A 2D form of In<sub>6</sub>TeS<sub>2</sub>Se<sub>3</sub> (+2.4% biaxial strain in its plane) was studied in DFT-PBE, where its elastic strain energy equals 7.613 meV/atom and its mean in-plane 2D stress (positive = tensile) equals 1.373 N/m. Within DFT (LDA), GeSb<sub>2</sub>S<sub>4</sub> (R3m) (-0.75% biaxial strain in the (0001) plane) is found to have an elastic strain energy of 0.794 meV/atom and an average in-plane stress (tensile positive) of -0.822 GPa. Within DFT-PBE, wurtzite BAs (P63mc) (-1.2% biaxial strain in the (0001) plane) is found to have an elastic strain energy of 4.650 meV/atom and an average in-plane stress (tensile positive) of -4.544 GPa. Within PBE+D3(BJ), HfSn<sub>3</sub>S<sub>8</sub> (P2/m) (+1% biaxial strain in the (001) plane) is found to have an elastic strain energy of 1.943 meV/atom and an average in-plane stress (tensile positive) of 1.426 GPa.